Calculated properties

When monoclinic Ba3 La1 Li1 N6 Si2 (space group Cc) is calculated with r2SCANh, the total magnetic moment per atom is 0.00 μB per atom.